r²SCAN on HSE06 geometries gives the Tc interstitial (Tc_{i}) in diamond cubic Si (charge 0, spin 1/2, about D2d symmetry, nucleus: Si with 4 Si at 2.33 to 2.39 Å and 1 Tc at 2.45 Å, 2.45 Å from the atom with the most spin, mean of 4 alike) (remark: sensitive to the k-mesh; the isotropic part lacks core polarization) a ²⁹Si isotropic hyperfine coupling constant of -13.6 MHz and a silicon-29 dipolar hyperfine coupling constant (A∥ − A_iso)/2 of -9.53 MHz.
PBEsol on HSE06 geometries gives a B dopant on a Si site (B_{Si}) in α-quartz SiO2 (P3221) (charge 0, spin 1/2, about C1 symmetry, nucleus: Si with 4 O at 1.61 Å, 4.14 Å from the atom with the most spin) (remark: the isotropic part lacks core polarization) a ²⁹Si isotropic hyperfine coupling constant of -0.82 MHz and a silicon-29 dipolar hyperfine coupling constant (A∥ − A_iso)/2 of -0.36 MHz.
r²SCAN on HSE06 geometries predicts that the Fe interstitial (Fe_{i}) in beta-Si3N4 (charge +2, spin 2, about Ci symmetry, nucleus: Si with 4 N at 1.72 to 1.78 Å, 3.47 Å from the atom with the most spin, mean of 2 alike, the 3rd highest in isotropic coupling's size of 3 such) (remark: the isotropic part lacks core polarization) has a ²⁹Si isotropic hyperfine coupling constant of -0.06 MHz and a silicon-29 dipolar hyperfine coupling constant (A∥ − A_iso)/2 of -0.34 MHz.
HSE06 predicts that a B dopant on a C site (B_{C}) in 4H-SiC (4H polytype, charge +1, spin 1, on the quasi-cubic site of C, about Cs symmetry, nucleus: Si with 4 C at 1.88 to 1.90 Å, 4.77 Å from the atom with the most spin, mean of 2 alike) (remark: the ground state is unsure; the isotropic part lacks core polarization) has a ²⁹Si isotropic hyperfine coupling constant of 5.87 MHz and a silicon-29 dipolar hyperfine coupling constant (A∥ − A_iso)/2 of -1.77 MHz.
PBEsol on HSE06 geometries predicts that a silicon–nitrogen divacancy (V_{Si}–V_{N}) in sinoite (Si2N2O) (charge 0, spin 1/2, about C1 symmetry, nucleus: Si with 1 O at 1.62 Å and 3 N at 1.72 to 1.74 Å, 4.26 Å from the atom with the most spin) (remark: the isotropic part lacks core polarization) has a ²⁹Si isotropic hyperfine coupling constant of 2.10 MHz and a silicon-29 dipolar hyperfine coupling constant (A∥ − A_iso)/2 of -0.15 MHz.
HSE06 gives the O–H complex (O_{i}–H_{i}) in zincblende Si0.5Ge0.5 (an ordered alloy, charge 0, spin 1/2, about Cs symmetry, nucleus: Si with 4 Ge at 2.40 Å, 6.0 Å from the atom with the most spin, mean of 2 alike) (remark: this charge is never the stable one; the isotropic part lacks core polarization) a ²⁹Si isotropic hyperfine coupling constant of -13.9 MHz and a silicon-29 dipolar hyperfine coupling constant (A∥ − A_iso)/2 of -2.06 MHz.